Simulation summary

The Ga primary knock-on atom (PKA) in cubic gallium phosphide [F-43m] (11.9 eV transferred to an atom coordinated to 4 P, single event, 144 atoms per cell, 0 K, initial momentum along [0.34 0.92 -1], 49° off the direction to a bonded atom, Ga lying 3.7 Å downrange at a lateral offset of 1.0 Å) was studied in RPBE on r2SCAN geometries (remark: not checked against measurements), where its max. PE over trajectory frames (perfect lattice taken as zero) equals 8.57 eV.